DFT results

Crystal & System & Method & Remark & Result \\
\hline
bixbyite In$_2$O$_3$ & Zr on the In site, on the 24d site with 6 O neighbours at a mean 2.19 Å & DFT-HSE06 & a further charge may be stable; this method missed its lab check & most positive stable charge 1 e; minimum stable charge state 0.00 e \\
bare W(110) slab & bis(ethylbenzene)molybdenum adsorbed on a full inhibitor layer of butanethiol (bound by BuSH → C4H9* + S* + ½ H2; 2.7 per nm²), less one molecule per cell,, 1.48 nm² cell & r2SCAN+rVV10 & not checked against measurements; a structure isn't fully relaxed & molecular adsorption energy (negative if bound) -1.23 eV \\
clean NiAl (110) facet & tetrakis(dimethylamido)hafnium adsorbed, 0.92 nm² cell & transition-state theory on rev-vdW-DF2//r2SCAN+rVV10 & not checked against measurements; crowded by its periodic images & Arrhenius activation energy of molecular desorption at 250 °C 2.00 eV; lg(k$_{des}$/s⁻¹), molecular desorption, T = 150 °C -0.3; lg(k$_{des}$/s⁻¹), molecular desorption, T = 250 °C 4.3; lg(k$_{des}$/s⁻¹), molecular desorption, T = 350 °C 7.3; lg(k$_{des}$/s⁻¹), molecular desorption, T = 450 °C 9.5 \\
reaction cyclo[CH2CHCHCHCHCH]* → C6H6* + H* on Al-terminated RuAl(100) & - & r2SCAN+rVV10//rev-vdW-DF2 & the same calculation in rev-vdW-DF2 missed its lab check & reaction barrier measured from the adsorbed reactant 0.88 eV \\
4H-SiC & Sr on the Si site, on the 2a site with 4 C neighbours at a mean 1.88 Å & DFT-HSE06 & the host's gap may be too narrow & (1+/2+) double donor level above the valence band 0.33 eV; (1+/2+) double donor level below the conduction band 2.81 eV; (0/1+) donor level above the valence band 0.78 eV; donor ionization energy (0/1+) 2.35 eV; acceptor ionization energy (1−/0) 1.17 eV; (1−/0) acceptor level below the conduction band 1.97 eV \\
SiH$_3$SiH on the Si-terminated (110) surface of Mo$_3$Si & - & rev-vdW-DF2 & an adsorbate has partly split & net charge of the adsorbed species by Bader analysis -0.29 e; work-function difference between the surface with and without the adsorbate, one adsorbate per 1.35 nm² -0.04 eV; highest adsorbate normal-mode frequency (harmonic approximation) 2105 cm^-1 \\
Sb-doped SnO$_2$ (P42/mnm, 2.08% of Sn sites substituted, 5.7×10²⁰ cm⁻³) & periodic array of neutral dopants, at the undoped r2SCAN lattice, no spin-orbit coupling & LAK on r2SCAN geometries & the same calculation in HSE06 missed its lab check & optical bandgap increase with E$_F$ raised rigidly in the undoped host bands to give the same electron count 0.990 eV; rigid-band electron optical effective mass of the undoped host at equal carrier density 0.350 m0; unscreened intraband plasma energy ħω_p of the dopant-free host with the Fermi level rigidly shifted to the same electron density 1.50 eV \\
a-InGaZnO$_4$ obtained at a quenching rate of 3 K ps⁻¹ & Ga atom (with a share of the trapped electrons; neighbours O at 1.88, 1.93 and 1.96 Å; nearest metal Zn at 2.66 Å; 1.68 Å from the defect) at an O vacancy (charge 0; the missing O was bonded to 1 Ga and 2 Zn; nearest metals Zn at 1.5 Å, Ga at 1.7 Å, Zn at 1.9 Å, Zn at 3.2 Å and Zn at 3.5 Å) & DFT-r2SCAN & not checked against measurements; a learned potential made the glass; with the core hole its sign may differ & Ga 1s XPS binding energy shift (initial-state approximation) referenced to the mean of all Ga sites in the defect-free film -0.10 eV; Ga 1s binding energy shift without final-state effects, relative to the same atom in the absence of the defect 0.17 eV \\
clean α-Al$_2$O$_3$(0001) & surface Al atom (bonded to 3 O, and to Cl of the adsorbate; 0.5 Å above the adsorbate-free surface's top heavy atom) beside intact adsorbed BCl3, coverage 0.73 per nm² & HSE06 ΔSCF on r2SCAN+rVV10 geometries & its lab check passed, but had no case like this; at best metastable, as a reacted form is lower; a bond of the surface opens & binding energy offset of the aluminum 2p3/2 photoemission peak from the substrate's own peak 0.97 eV \\
methylated amorphous SiO$_2$ with 2.8 Si-CH$_3$/nm² and 1.4 OH/nm² (model of SiOCH) & dichlorodimethylsilane adsorbed, 1.45 nm² cell, gas at 10 Pa & transition-state theory on HSE06-D3(BJ)//r2SCAN+rVV10 & not checked against measurements; one patch of a glass that a learned potential made; the slab may have a lower form & log₁₀ of the equilibrium fractional surface coverage of the undissociated molecule at 250 °C, reactions excluded -6.3 \\
the reaction O2* → 2 O* on Ru(0001) precovered with 2.9 tmm per nm² & 1.02 nm² cell, tmm: trimethylenemethane & harmonic transition-state theory on optB88-vdW//rev-vdW-DF2 & the same calculation in rev-vdW-DF2 missed its lab check on clean surfaces' barriers; no saddle, as the path falls straight to the products & common logarithm of the rate constant of the back reaction in s⁻¹ per site, at 300 °C and unit coverages -17.2 \\
amorphous indium gallium zinc oxide with an atomic ratio of In:Ga:Zn = 2:1:1 & Zn atom (bonded to 4 O at 1.92 to 2.00 Å), defect-free, quenched sample 1 & DFT-r2SCAN & such values missed their lab check; a learned potential made the glass & ⁶⁷Zn NMR quadrupolar coupling parameter C_Q -13.6 MHz; asymmetry parameter of the nuclear quadrupole interaction 0.82 \\